Simulation summary

Task: estimate the transition-state theory on r²SCAN+rVV10 result for the etch step (*Si)(*SiH)2SiH + H2O(g) → (*SiH)2SiH(OH) + *SiH (H2O breaking the Si-Si back bond) on Si(110) surface with each topmost Si atom bonded to one H atom (in-plane cell area of 1.25 nm²) (remark: this method missed its lab check on barriers).
Answer: log₁₀[r(1 Torr, 25 °C)/s⁻¹] for reaction from the gas phase (r per free site) -20.6, log₁₀[r(1 Torr, 250 °C)/s⁻¹] for reaction from the gas phase (r per free site) -10.7, log₁₀[r(1 Torr, 600 °C)/s⁻¹] for reaction from the gas phase (r per free site) -5.3 and base-10 logarithm of the first-order rate constant in s⁻¹ for reaction of the adsorbed reactant at 25 °C -14.6

Task: estimate the transition-state theory on r²SCAN+rVV10 result for the reaction O-Hf(C5H5)2Cl* + H2O → O-Hf(C5H5)2(OH)* + HCl (co-reactant's ligand exchange; following O-H* + HfCp2Cl2 → O-Hf(C5H5)2Cl* + HCl; the grafted Hf is bonded to one O of the surface) on α-cristobalite SiO2(101) with 4.9 Q3 silanols (single Si-OH) per nm² (surface supercell of 1.63 nm²) (remark: this method missed its lab check on barriers; a higher saddle may lie on the way; the products lie above the transition state).
Answer: log10 of the gas-surface reaction rate in s⁻¹ per free site at a reactant gas pressure of 1 Torr and 100 °C -2.3, log10 of the gas-surface reaction rate in s⁻¹ per free site at a reactant gas pressure of 1 Torr and 200 °C -1.5, log10 of the gas-surface reaction rate in s⁻¹ per free site at a reactant gas pressure of 1 Torr and 300 °C -0.9, log10 of the gas-surface reaction rate in s⁻¹ per free site at a reactant gas pressure of 1 Torr and 400 °C -0.5, log₁₀ of the first-order rate constant for reaction from the adsorbed state, in s⁻¹, at 100 °C 0.2 and log₁₀ of the first-order rate constant for reaction from the adsorbed state, in s⁻¹, at 200 °C 2.8